Computed values

Ta6NbC7 (Immm) / PET-OMat-S (machine-learned potential) (remark: without LO-TO splitting) / highest-frequency Γ mode without LO–TO splitting 620 cm^-1
hexagonal La2O3, +1% uniaxial strain along [0001] / PBE+D3(BJ) / total energy per atom referenced to zero strain 0.463 meV/atom / stress along the uniaxial loading direction (positive for tension) 0.920 GPa
CrVO3 (R3c) / GGA-PBEsol / formation enthalpy -2.15 eV/atom
rutile VO2, -0.8% biaxial strain in the (100) plane / SevenNet-0 (machine-learned potential) / total energy per atom referenced to zero strain 1.886 meV/atom / half-trace of the in-plane stress tensor (compression negative) -1.305 GPa